PBEsol predicts that TiNiCo2Si2 (P21/c) (2 + 2 superlattice) has an average nearest-neighbor distance around Ti (CN = 16) of 2.791 Å and an average nearest-neighbor distance around Ni (CN = 16) of 2.774 Å.